DFT results

compound	space group	system	functional	remark	change in rigid work of separation per Ti atom relative to the pure crystal [eV]	rigid-block cohesive strength estimated at the separation of maximum traction in r2SCAN [GPa]	peak traction change Δσ_max/σ_max,0 relative to the pure crystal (estimated at the r²SCAN peak opening) [%]
cubic Al	No. 225	(111) cleavage through a layer of substitutional Ti on Al sites, Ti coverage 3.63 atoms nm⁻² or 1 per 4 primitive 1×1 cells, no net cell charge, cleavage through a 2.30 Å interlayer gap	r2SCAN+rVV10 on r2SCAN geometries	not checked against measurements	0.43	15.6	11.7